DFT results

ordered Si₀.₅Ge₀.₅N (Pmn2₁) / HSE06 / mean atomic volume 14 Å³ per atom
Cu₃AsSe₃S (R3m) / HSE12s / mean atomic volume 21 Å³ per atom
LiTlTiF6 (P312) / r²SCAN+rVV10 / mean atomic volume 15 Å³ per atom
CaCdRuZn₃ (R3m) / r²SCAN / mean atomic volume 17 Å³ per atom
AlGeSb (P3̄m1) / PET-OMAD-S (machine-learned potential) / mean atomic volume 28 Å³ per atom
ordered Mg₀.₇₅Zn₀.₂₅O (R3̄m), ε_[11̄00] = -1.6%, uniaxial / r²SCAN / mean atomic volume 9 Å³ per atom
famatinite-type Cu₃AsSe₄, ε_[001] = -0.8%, uniaxial / r²SCAN / mean atomic volume 21 Å³ per atom
ordered Cd₀.₅Hg₀.₅S (P4̄m2), 1/1 superlattice / PBEsol / mean atomic volume 25 Å³ per atom
RuAl2 (P4/mmm) / SevenNet-l3i5 (machine-learned potential) / mean atomic volume 17 Å³ per atom
In₂Sc₂Ni (Fmmm) / HSE06 (remark: doubtful: the k-mesh, or the interpolation on it, may be too coarse) / mean atomic volume 20 Å³ per atom
Ta2WSnTe8 (P3m1) / LDA / mean atomic volume 26 Å³ per atom
RhCuTe₄ (P2/m) / HSEsol / mean atomic volume 24 Å³ per atom